Calculations on gaseous MoBr2(CO) (name: dibromo(carbonyl)molybdenum) with ωB97M-V without VV10//ωB97X-D3(BJ) yield a permanent electric dipole moment of 1.99 D.

Calculations on gaseous Al2I6 (from the crystal with space group P21/c, 2 formula units per primitive cell) with rev-vdW-DF2 yield a dipole moment magnitude of 0.65 D, a smallest harmonic vibrational wavenumber ν̃_min of 8 cm⁻¹ and an average Al–I bond length of 2.584 Å.

Calculations on a neutral Al atom interacting with a neutral Sc atom in vacuum (lowest state identified, negative values mean the scandium end is negative) with scalar-relativistic r²SCAN yield a dipole moment at R = 1 Å of 3.15 D, a dipole moment at R = 1.1 Å of 3.82 D, a dipole moment at R = 1.2 Å of 4.51 D, a dipole moment at R = 1.3 Å of 4.93 D, a dipole moment at R = 1.4 Å of 5.29 D and a dipole moment at R = 1.5 Å of 5.58 D.

Calculations on gaseous NbCl5(OH2) (name: aquapentachloroniobium) with ωB97M-V without VV10//ωB97X-D3(BJ) yield a permanent electric dipole moment of 2.82 D.

Calculations on an isolated pair of neutral P and Cl atoms (lowest electronic state found, positive if the Cl end is positive) with scalar-relativistic r²SCAN yield a dipole moment at R = 1.6 Å of 1.46 D and a dipole moment at R = 1.8 Å of 0.64 D.

With ωB97X-V, we obtain for gaseous RuO3(OSiH2OSiH2OH)(OH) (remark: a species has a lower, rearranged form) a magnitude of the dipole moment of 1.44 D.

Calculations on gaseous PtHF5 with ωB97X-D3(BJ) (remark: a species has a lower, rearranged form) yield a magnitude of the dipole moment of 2.25 D.

With scalar-relativistic r²SCAN, we obtain for a neutral Kr atom interacting with a neutral W atom in vacuum (lowest state identified, negative values mean the tungsten end is negative) a dipole moment at R = 0.35 Å of -1.62 D, a dipole moment at R = 0.4 Å of 0.22 D, a dipole moment at R = 0.45 Å of 1.88 D, a dipole moment at R = 0.5 Å of -3.27 D, a dipole moment at R = 0.6 Å of -3.53 D and a dipole moment at R = 0.7 Å of -2.98 D.

With ωB97X-D3(BJ), we obtain for gaseous SiI(CH3)2(N(CH3)2) a magnitude of the dipole moment of 2.62 D.

With ωB97X-D3(BJ), we obtain for gaseous MoO2(OOSi(OSiH3)3)Br a magnitude of the dipole moment of 4.28 D.

With ωB97M-V without VV10//ωB97X-D3(BJ), we obtain for gaseous GeHBr2 (name: dibromogermyl radical) a permanent electric dipole moment of 1.59 D.

With PBE0-D3(BJ), we obtain for gaseous La(OAc)3 a permanent electric dipole moment of 0.14 D, an E_HOMO of -8.21 eV, a calculated HOMO–LUMO gap of 7.76 eV, a zero-point vibrational energy (ZPVE) of 399.6 kJ mol⁻¹, a S°_298 of 576 J/(mol K) and a harmonic frequency of the mode with the highest IR intensity of 1508 cm⁻¹.

Calculations on a neutral Mg atom interacting with a neutral Sc atom in vacuum (lowest state identified, negative values mean the scandium end is negative) with scalar-relativistic r²SCAN yield a dipole moment at R = 0.15 Å of -1.69 D, a dipole moment at R = 0.2 Å of -3.43 D, a dipole moment at R = 0.25 Å of -3.91 D, a dipole moment at R = 0.3 Å of 3.48 D, a dipole moment at R = 0.35 Å of 3.82 D and a dipole moment at R = 0.4 Å of 0.63 D.

Calculations on gaseous Co(C15H26P)(CO) (C15H26P has SMILES CCP(CC)CC[c-]1c(C)c(C)c(C)c1C) (from the crystal with space group P212121, 4 formula units per primitive cell) with rev-vdW-DF2 yield a dipole moment magnitude of 3.84 D, an average Co–C bond length of 2.011 Å and an average Co–P bond length of 2.100 Å.

Calculations on gaseous Sn(NH2NH)Cl3 with ωB97X-D3(BJ) yield a magnitude of the dipole moment of 3.81 D.

With PBE0-D3(BJ), we obtain for gaseous TaCl4(OSiMe3) a permanent electric dipole moment of 4.46 D, an E_HOMO of -8.47 eV, a calculated HOMO–LUMO gap of 5.35 eV, a zero-point vibrational energy (ZPVE) of 316.7 kJ mol⁻¹, a S°_298 of 561 J/(mol K) and a harmonic frequency of the mode with the highest IR intensity of 982 cm⁻¹.